Calculated properties

1. elementary step SiH4* + Br* → SiH3* + HBr* on hexagonal MoSi2(10-11) with Si termination: rev-vdW-DF2 stretched Si-H bond length in the TS geometry (bond breaking) 1.81 Å, dTS(H-Br), forming bond 1.77 Å, absolute value of the transition-state imaginary frequency, frozen slab 796 cm^-1, net atomic Bader charges summed over the adsorbate in the transition state -0.25 e, ZPE difference between transition state and initial state -0.10 eV